Simulation summary

[r²SCAN+rVV10//rev-vdW-DF2] cyclo[C(CCH2)CHCH(O)CHCHCH] adsorbed on Mo(111) (remark: the same calculation in rev-vdW-DF2 missed its lab check): ΔEf (vs. CH4(g), H2O(g), H2(g)) = 7.15 eV
[optB86b-vdW on r²SCAN geometries] NiAl (Pm-3m), neutral aluminum monovacancy (remark: not checked against measurements; the vacancy reconstructs): formation energy referenced to bulk Al = 2.13 eV
[DD-PBE0] O interstitial in amorphous In-Ga-Zn-O (In:Ga:Zn = 1:3:6), at a site where it rests at charge 0 as a peroxide ion, with O bonded to Ga at 1.95 Å, Zn at 2.00 Å, Zn at 2.23 Å, and O bonded to In at 2.31 Å, In at 2.36 Å, Fermi level at the conduction band minimum, against ½O2 (remark: a learned potential made the glass; not checked against measurements, and a related check on crystals missed; a single hole may be bound too weakly; one site in one model): E_form, charge state -1 = -0.04 eV
[r2SCAN meta-GGA] an interstitial O2 molecule in amorphous Ga-Zn oxide (Ga:Zn = 1:1), at a site beside a void where it rests at charge 0 as a triplet O2 molecule, with O bonded to no metal, and O bonded to no metal, Fermi level at the conduction band minimum, against O2 gas (remark: a learned potential made the glass; not checked against measurements, and a related check on crystals missed; without dispersion; one site in one model; includes a lasting rearrangement of the glass): E_form, charge state -2 = -0.89 eV
[HSE06 (relaxed in HSE06)] O-site N dopant in low-density a-InGaZnO4 (5.24 g/cc), O position with first-shell Ga at 1.81, 1.86 Å and Zn at 2.00 Å in the undefected host, EF at the CB minimum, (1/2)N2 and (1/2)O2 as energy references (remark: a learned potential made the glass; not checked against measurements, and a related check on crystals missed; one site in one model; includes a lasting rearrangement of the glass): E_form, charge state +1 = 6.14 eV
[optB88-vdW//rev-vdW-DF2] cyclo[CCCHCHCH] adsorbed on Si-terminated ZrSi2(021) (axes c < a < b) (remark: the same calculation in rev-vdW-DF2 missed its lab check): E_f (vs. CH4(g), H2(g)) = 5.27 eV
[HISS] a Si vacancy near the interface of SiO2 on Si0.75Ge0.25(001) strained to Si, 8.9 Å into the Si0.75Ge0.25 from interface 2, at a site bonded to 1 Ge + 3 Si, Fermi level at the VBM of Si0.75Ge0.25, against Si (remark: one site in one model; a nearby site is lower; a lower state of another sort isn't counted; not converged with the cell's size; not checked against measurements): E_form(q = -1) = 5.04 eV, E_form(q = -2) = 5.95 eV
[rev-vdW-DF2] Ti(CH3CH(CH2)CH3)F3 adsorbed on Al-terminated Al3Ti(110) (remark: this method missed its lab check): formation energy taking Ti(s), CH4(g), HF(g) and H2(g) as the reference states = -4.00 eV
[rev-vdW-DF2] CHOH on Al/Co-terminated CoAl(110) (remark: this method missed its lab check; some starts fell apart, so it may be short-lived): ΔEf (vs. CH4(g), H2O(g), H2(g)) = 1.24 eV
[rev-vdW-DF2] NH2NH* on O-precovered Ru(0001), 9.8 O nm⁻², surface cell area 1.02 nm² (remark: this method missed its lab check on clean surfaces): E_f (vs. NH3(g), H2(g)) = 0.11 eV, adsorption energy penalty vs. the clean surface (positive = weaker binding) = 0.07 eV
[HSE06 hybrid DFT] Cl on O's site in amorphous In-Ga-Zn oxide (In:Ga:Zn = 3:2:1), mean over sites, Fermi level at the conduction band minimum, against ½Cl2 and ½O2 (remark: a learned potential made the glass; not checked against measurements): E_form, charge state +1 = 1.78 eV
[HISS] Cl interstitial in amorphous In-Ga-Zn-O (In:Ga:Zn = 2:1:2), relative to ½Cl2 with EF at the conduction band minimum, for a site whose q = -1 configuration is chloride, Cl bridging Zn at 2.26 Å and Ga at 2.37 Å (remark: a learned potential made the glass; not checked against measurements; one site in one model; includes a lasting rearrangement of the glass): E_form, charge state -1 = -0.95 eV
[HISS] oxygen interstitial (O_i) in amorphous In-Ga oxide with In:Ga = 2:1, peroxo site (q = 0 geometry), O(1)–In 2.15/2.15 Å, O(2)–Ga 1.93 Å, O(2)–In 2.30 Å, EF = E_CBM, vs. ½O2 (remark: a learned potential made the glass; not checked against measurements, and a related check on crystals missed; a single hole may be bound too weakly; one site in one model): E_form, charge state -1 = 0.83 eV
[rev-vdW-DF2] CCCH2CH(O)CC adsorbed on the W (110) facet (remark: this method missed its lab check): ΔEf (vs. CH4(g), H2O(g), H2(g)) = 3.75 eV
[r²SCAN+rVV10//rev-vdW-DF2] CH3C(CH)O adsorbed on Ni(111) (remark: the same calculation in rev-vdW-DF2 missed its lab check): ΔEf (vs. CH4(g), H2O(g), H2(g)) = 2.85 eV
[r2SCAN meta-GGA] F_O in amorphous In-Ga-Zn-O (In:Ga:Zn = 3:1:1), O site with original O–In bond lengths of 2.10, 2.18, 2.23 and 2.40 Å, EF at the CBM, referenced to ½F2 and ½O2 (remark: a learned potential made the glass; not checked against measurements; one site in one model): E_form, charge state +1 = -1.12 eV
[RPBE//rev-vdW-DF2] Al(CH₃CH(CH₂)CH₃)2Cp adsorbed on the Al/Sc-terminated Al₃Sc(111) surface (remark: the same calculation in rev-vdW-DF2 missed its lab check): energy of formation from gaseous Al(CH3CH(CH2)CH3)2Cp = 0.41 eV, formation energy relative to Al(s), CH4(g) and H2(g) = 13.27 eV
[rev-vdW-DF2] CH2CH on a C54 TiSi2(131) surface terminated by both Si and Ti atoms (indexed with a < b < c) (remark: this method missed its lab check): E_f (vs. CH4(g), H2(g)) = 1.24 eV
[r²SCAN+rVV10//rev-vdW-DF2] CH3CNCH2 adsorbed at the Ni-terminated (100) face of δ-Ni2Si, with axes b < a < c (remark: the same calculation in rev-vdW-DF2 missed its lab check): ΔEf (vs. CH4(g), NH3(g), H2(g)) = 3.51 eV
[HSE06 hybrid DFT] Si monovacancy near the interface between Si4O5N2 and Si(001), 4-fold Si-coordinated site in Si, 8.9 Å away from interface 2, EF = EV(Si), μ from elemental Si (remark: one site in one model; a nearby site is lower; a lower state of another sort isn't counted; not checked against measurements): E_form(q = +1) = 4.14 eV, E_form(q = -1) = 4.93 eV
[HISS] O vacancy in the vicinity of the a-InGaZnO4/a-SiO2 interface, interface 2, depth 5.6 Å into a-SiO2, first shell of 2 Si, Fermi energy at the a-InGaZnO4 VBM, molecular O2 as reference (remark: one site in one model; not checked against measurements): E_form(q = +1) = 3.97 eV, E_form(q = 0) = 5.15 eV
[optB88-vdW//rev-vdW-DF2] CCHCH2CHC adsorbed on the Ir (111) facet (remark: the same calculation in rev-vdW-DF2 missed its lab check): E_f (vs. CH4(g), H2(g)) = 3.92 eV
[HSE06 (relaxed in HSE06)] F_O in amorphous In-Ga-Zn-O (In:Ga:Zn = 4:1:1), O site, originally CN = 3 with r(O–In) = 2.11, 2.11, 2.11 Å, EC − EF = 0, w.r.t. ½F2 and ½O2 (remark: a learned potential made the glass; not checked against measurements; one site in one model; may include the glass's own relaxation): E_form, charge state +1 = -1.10 eV, E_form, charge state -1 = 0.68 eV
[rev-vdW-DF2] CH2CCH adsorbed on the (111) facet of NiSi2 with Si as the terminating layer (remark: this method missed its lab check): E_f (vs. CH4(g), H2(g)) = 3.66 eV
[DD-PBE0] F interstitial in amorphous In-Ga-Zn-O (In:Ga:Zn = 1:4:1), site occupied as fluoride at defect charge -1, F bound 1.90 Å from Ga and 2.01 Å from Zn, electron chemical potential at the CBM, ½F2 reference state (remark: a learned potential made the glass; not checked against measurements; one site in one model): E_form, charge state -1 = -3.85 eV
[r2SCAN meta-GGA] O interstitial near the amorphous Al2O3/amorphous InGa3Zn2O8 interface, 1.2 Å into the amorphous Al2O3 from interface 2, bonded to 1 Ga + 1 O + 1 Zn at charge +2, bonded to 2 Al + 1 Zn at charge -2, Fermi level at the VBM of amorphous InGa3Zn2O8, against O2 molecules (remark: one site in one model; not checked against measurements): E_form(q = -1) = 1.89 eV
[HISS] peroxide O-O dimer (self-trapped holes, defect charge +2) in amorphous Ga-Zn-O (1:2 Ga:Zn), on atoms within a few Å of an O site at the VBM, initial O–Zn bond lengths 1.81, 1.89 and 1.89 Å, EF at the CBM, relative to the pristine film (remark: a learned potential made the glass; not checked against measurements, and a related check on crystals missed; one site in one model): E_form, charge state +2 = 4.91 eV
[optB88-vdW//rev-vdW-DF2] OSiO on tetragonal MoSi2(112) with Si termination (remark: the same calculation in rev-vdW-DF2 missed its lab check; the surface itself rearranges): ΔEf (vs. H2O(g), SiH4(g), H2(g)) = -2.75 eV
[HISS] nitrogen substituting for oxygen in amorphous indium gallium oxide with In:Ga = 3:1, O position with first-shell Ga at 1.84, 1.88 Å and In at 2.18 Å in the undefected host, EF at the CB minimum, (1/2)N2 and (1/2)O2 as energy references (remark: a learned potential made the glass; not checked against measurements, and a related check on crystals missed; one site in one model): E_form, charge state +1 = 5.86 eV, E_form, charge state -1 = 4.03 eV
[HISS] H interstitial near the amorphous HfO2/amorphous InGaZnO4 interface, 1.8 Å into the amorphous HfO2 from interface 1, bonded to 1 O in charge +1 and to 1 In + 1 Zn in charge -1, EF at the VBM of amorphous InGaZnO4, vs. H2 molecules (remark: one site in one model; not checked against measurements): E_form(q = +1) = -4.12 eV
[optB88-vdW//rev-vdW-DF2] Hf(N(CH3)2)N adsorbed on Hf/N-terminated HfN(100) (remark: the same calculation in rev-vdW-DF2 missed its lab check; the program warned about an electronic state): formation energy taking Hf(s), CH4(g), NH3(g) and H2(g) as the reference states = 0.00 eV
[r2SCAN meta-GGA] an O vacancy in amorphous In2O3, mean over sites, Fermi level at the conduction band minimum, against ½O2 (remark: a learned potential made the glass; not checked against measurements; some of its traps are shallow in r2SCAN, and may ionise in a larger cell): E_form, charge state 0 = 3.42 eV